SevenNet-l3i5 (machine-learned potential) predicts that tetragonal cesium calcium arsenide (CsCaAs) (P4/nmm) has a bulk modulus K of 10 GPa.
HSE06 predicts that tetragonal molybdenum ruthenium rhodium silicide (MoRuRhSi) (I4/mmm) has a speed of sound (shear waves, polycrystal) of 3.998 km s⁻¹ and a θD^el of 559.9 K.